crystal & space group & case & method & remark & result \\
\hline
trigonal Ga2Ir2YLa & No. 164 & - & r2SCAN meta-GGA & - & states at Fermi level with spin-orbit coupling 0.59 per eV per atom \\
LiSr2AlSi2 & Ibam & - & r2SCAN meta-GGA & - & field gradient Vzz (Si) -1.68 ×10²¹ V/m²; field gradient's asymmetry (Si) 0.77 \\
trigonal Pd2AgRb3F9 & No. 164 & - & r2SCAN meta-GGA & - & states at the Fermi level 0.21 per eV per atom \\
monoclinic BiCeSr2O6 & No. 14 & - & r2SCAN meta-GGA & - & reflectance (450 nm) 12 %; reflectance (550 nm) 11 %; reflectance (633 nm) 26 %; reflectance (650 nm) 27 % \\
rhombohedral CrV3Ta2 & No. 166 & - & r2SCAN meta-GGA & - & mean Bader charge (Ta) 0.34 e; mean Bader charge (V) 0.05 e; mean Bader charge (Cr) -0.85 e \\
monoclinic CuAg3Cl8 & No. 12 & - & r2SCAN+rVV10 shifted to the HSE06 gap & - & onset of direct absorption at 10 per μm 1.59 eV; efficiency of an ideal solar cell 0.5 μm thick by direct absorption 30.4 % \\
orthorhombic SnAl2Ta5 & No. 69 & - & r2SCAN meta-GGA & - & absorption of a small sphere in water (400 to 700 nm) 12 μm²/μm³; absorption of a small sphere in water (700 to 1350 nm) 4.8 μm²/μm³ \\
orthorhombic RbGe2N3 & No. 36 & - & r2SCAN meta-GGA & - & volume 13.4 Å³/atom \\
orthorhombic Pt3Co2Cr & No. 65 & - & r2SCAN meta-GGA & - & sizes of spin moments (with spin-orbit coupling, Co) 2.17 μB; sizes of spin moments (with spin-orbit coupling, Pt) 0.22 μB; net spin moment (with spin-orbit coupling) 4.65 μB per formula unit \\
tetragonal Ag2Mg5La3 & No. 127 & - & r2SCAN meta-GGA & - & resistivity times mean free path along worst axis 64.9 ×10⁻¹⁶ Ω m²; spin polarisation of current 4 % \\
Ba2PdIrO6 & I4/m & - & r2SCAN meta-GGA & - & mean Bader basin volume (Ba) 21.9 Å³; mean Bader basin volume (Pd) 14.9 Å³; mean Bader basin volume (Ir) 10.6 Å³; mean Bader basin volume (O) 12.0 Å³ \\
tetragonal HfLa2N2Te2 & No. 139 & - & r2SCAN meta-GGA & - & volume 22.9 Å³/atom \\
orthorhombic CmClF2 & No. 63 & - & r2SCAN meta-GGA & - & nearest neighbours (Cm–F) 2.39 Å; nearest neighbours (Cm–Cl) 2.85 Å \\
tetragonal GaCuNb2 & No. 123 & - & r2SCAN meta-GGA & - & resistivity times mean free path along worst axis 20.2 ×10⁻¹⁶ Ω m² \\
LaNiPdAl & R3m & - & r2SCAN meta-GGA & - & volume 19.7 Å³/atom \\
tetragonal Pt2RuNi & No. 139 & - & HSE06 hybrid DFT & - & computed band gap 0.00 eV \\
orthorhombic SnHg2I2 & No. 65 & - & r2SCAN+rVV10 & - & plasma frequency 1.67 eV; rms Fermi velocity 7.11 ×10⁵ m/s; resistivity times mean free path 146 ×10⁻¹⁶ Ω m²; lowest plasma frequency 0.59 eV; highest plasma frequency 2.76 eV; resistivity times mean free path along best axis 58.3 ×10⁻¹⁶ Ω m² \\
BaTi11O20 & P-1 & - & r2SCAN+U & - & elastic constant (C44) 84.4 GPa; elastic constant (C55) 94.4 GPa; elastic constant (C66) 81.3 GPa; elastic constant (C14) 3.0 GPa; elastic constant (C15) -4.0 GPa; elastic constant (C16) -2.9 GPa \\
tetragonal IrLaPH & No. 129 & 193Ir Mössbauer spectrum & r2SCAN meta-GGA & - & isomer shift against Ir metal (Ir) -0.52 mm/s \\
monoclinic Zr4CaO9 & No. 12 & - & r2SCAN meta-GGA & - & computed least direct gap 2.38 eV \\
LaIn2AlS6 & C2/c & - & r2SCAN+rVV10 & - & electron density of states mass 1.3 m_e; effective density of conduction states at 300 K 3.7e+19 per cm³; distance to the next conduction band 0.08 eV; hole mass 1.5 m_e; hole density of states mass 2.1 m_e; effective density of valence states at 300 K 7.6e+19 per cm³ \\
monoclinic TiBa2S4 & No. 14 & - & r2SCAN+rVV10 & - & distance to the next valence band 0.00 eV \\
MgMnSnS4 & Imma & - & r2SCAN meta-GGA & - & quadrupole coupling size (Mn) 12.0 MHz; highest NQR line (Mn) 3.60 MHz; field gradient Vzz (Sn) -7.97 ×10²¹ V/m²; field gradient's asymmetry (Sn) 0.21 \\
BaPt2Sn2 & P21/m & - & r2SCAN meta-GGA & metallic, and in good metals electrons carry most of the heat & bulk over shear modulus 3.36; longitudinal sound speed 3.43 km/s; transverse sound speed 1.59 km/s; mean sound speed 1.79 km/s; Debye temperature 184 K; minimum lattice thermal conductivity 0.44 W/(m K) \\